- atomic Cl on the Si-terminated Mo3Si(110) surface, 1.5 Cl atoms/nm², most stable site: rev-vdW-DF2 lowest of the three vibrational frequencies of Cl (host atoms fixed) 87 cm⁻¹, intermediate frequency among the three frozen-host vibrational modes of the chlorine atom 102 cm⁻¹, vibrational wavenumber of Cl in the frozen host (highest of its three modes) 235 cm⁻¹
- one additional Cl atom incorporated in an amorphous Ru37Ta37N26 matrix, in one cell, at the most stable site, with nearby atoms Ru 2.43, Ta 2.49, Ta 2.52, Ta 2.86, Ta 3.05, Ta 3.11 Å away: DFT-r2SCAN (remark: a most stable site has a host atom moved to another place, and a lower one may have been missed; a learned potential made the glass) lowest of the three Cl vibrational frequencies with host atoms fixed 196 cm⁻¹, partial-Hessian vibrational frequency (only the Cl atom displaced, middle of three modes) 234 cm⁻¹, vibrational frequency ν_max of Cl (highest of 3 modes, fixed host) 323 cm⁻¹
- atomic Cl on the TiN(100) surface, lowest-energy site at a coverage of 1.4 Cl/nm²: rev-vdW-DF2 lowest of the three vibrational frequencies of Cl (host atoms fixed) 83 cm⁻¹, intermediate frequency among the three frozen-host vibrational modes of the chlorine atom 87 cm⁻¹, vibrational wavenumber of Cl in the frozen host (highest of its three modes) 256 cm⁻¹